Computed values

AISe (AgInSe₂) (I4/mcm, no. 140)
functional: GGA-PBEsol
N(E) within ~0.2 eV of E_F: 0.029 states/eV per atom

alpha-elemental tin (Fd-3m, no. 227), biaxially strained by +0.75% in the (001) plane
functional: PBEsol+SOC
N(E) within ~0.2 eV of E_F: 0.085 states/eV per atom